formula & space group & case & theory & remark & result \\
\hline
RuTi & Pm-3m & Sb migration by the vacancy mechanism, on Ti's site, paired with a vacancy of Ti & RPBE on r²SCAN geometries & not checked against measurements & solute–vacancy binding energy (positive = attractive) 0.28 eV \\
interstitial H in amorphous Sn-Zn oxide (Sn:Zn = 1:1) & - & 155-atom sample no. 4 & r²SCAN + transition-state theory & a learned potential made the glass; the activation energy is too high, to judge by measurements on In-Ga-Zn oxides & lg(D / cm² s⁻¹) at 200 °C, Fermi level at E$_{C}$, with trapping at charge -1 -13.7 \\
fluorinated m-HfO$_{2}$ (001) surface, bridging F density 7.6 nm⁻², following replacement of 1.9 O nm⁻² at 2 F per O & - & cell area 1.05 nm² & r²SCAN+rVV10 & a rebuilt layer, which a real surface needn't reach; the starting surface has a lower form & valence-band maximum (VBM) of the upper half-slab on the absolute vacuum scale -8.81 eV; conduction band minimum of the slab's upper half relative to vacuum -3.89 eV \\
In-Ga-O in the amorphous phase (In:Ga at. ratio 1:5) & - & O atom (bonded to 3 Ga; 3.90 Å from the defect) at an O vacancy holding one H (charge -1; as H on metal; the missing O was bonded to 1 In and 2 Ga; nearest metals Ga at 1.4 Å, Ga at 1.6 Å, In at 2.4 Å, Ga at 2.8 Å and Ga at 3.4 Å) & HSE06 on r²SCAN geometries & such values missed their lab check; a learned potential made the glass; metals trap two of the electrons, and in HSE06 such forms are almost never as stable as charge +1 & oxygen-17 quadrupolar coupling C_Q 5.17 MHz \\
aqueous conversion of [WO3(C6H5O3)(OH)]²⁻ (distorted octahedral, singlet, ligand bound by 1 carbonyl O and 1 phenolic O) to [WO2(C6H5O3)(OH)3]²⁻ (octahedral, singlet, ligand bound by 1 phenolic O) & - & balanced by liquid water; ligand, in any protonation state: maltolate & r²SCAN-D4/SMD//B3LYP-D4 with no outer waters & not checked against measurements & standard ΔG at 25 °C 24.3 kJ mol⁻¹ \\
HfZrO4 & Pc & Ta on Hf's site next to a vacancy of O, polar orthorhombic phase, Hf and Zr in alternate (001) planes, charge -2, spin 1/2, on the O site with 1 Hf and 2 Zr at a mean 2.11 Å, about C1 symmetry, nucleus: Zr with 6 O at 2.03 to 2.31 Å, 3.06 Å from the atom with the most spin & PBEsol on HSE06 geometries & not checked against measurements & C$_{Q}$(⁹¹Zr) 23.1 MHz \\
bare AlN(10-10) & - & O atom (in C6O5W; bonded to C; 5.1 Å above the adsorbate-free surface's top heavy atom) of reacted W(CO)6 (split into C6O5W (on Al and N) and O (on Al)), coverage 1.08 per nm² & HSE06 ΔSCF on r²SCAN+rVV10 geometries & its lab check passed, but had no case like this; other products may be lower; less sure, as electrons probably drifted into a level that the hole pulls down & binding energy E$_{b}$ of the oxygen 1s level with respect to the vacuum level of the surface without adsorbates (calibrated to one measured line) 538.84 eV \\
gaseous Ga(acac)2 & - & name: bis(acetylacetonato)gallium & G0W0@ωB97X-D3(BJ)//ωB97X-D3(BJ) & not checked against measurements & ionisation energy of occupied level 7, counted from the highest, degenerate levels grouped 11.1 eV; ionisation energy of occupied level 8, counted from the highest, degenerate levels grouped 11.3 eV; ionisation energy of occupied level 9, counted from the highest, degenerate levels grouped 11.4 eV; ionisation energy of occupied level 10, counted from the highest, degenerate levels grouped 11.8 eV; ionisation energy of occupied level 11, counted from the highest, degenerate levels grouped 11.9 eV; ionisation energy of occupied level 12, counted from the highest, degenerate levels grouped 12.4 eV \\